{"compound": "AlIn", "space_group": "P4/mmm", "method": "PBEsol", "remark": "doubtful: it includes the strain energy of another functional's geometry", "ΔH_mix from the Fm-3m end members Al and In [meV per atom]": 157.4}
{"compound": "In3Al", "space_group": "No. 221", "method": "r²SCAN", "remark": "doubtful: it includes the strain energy of another functional's geometry", "ΔH_mix from the Fm-3m end members Al and In [meV per atom]": 140.9}